CH2C(O)CHC(C)O* on Ru(0001) by r²SCAN+rVV10//rev-vdW-DF2 (remark: the same calculation in rev-vdW-DF2 missed its lab check) => formation energy E_f with respect to gaseous CH4, H2O and H2 5.58 eV
nitrogen substituting for oxygen in amorphous InGaZnO4 generated with a cooling rate of 270 K/ps, on the oxygen site formerly bound to gallium at 1.83 Å, zinc at 2.02 Å and indium at 2.14 and 2.21 Å, Fermi energy at the conduction band edge, with respect to ½N2 and ½O2 by DFT (r2SCAN) (remark: a learned potential made the glass; not checked against measurements, and a related check on crystals missed; one site in one model) => E^f (q = +1) 6.14 eV, E^f (q = -1) 4.10 eV